{"formula": "monoclinic CaIn2F8", "sg": "C2/m", "xc": "r²SCAN", "convex hull distance ΔE_hull [meV/atom]": 100, "cohesive energy E_c [eV per atom]": 4.36, "calculated density [g/cm³]": 4.49}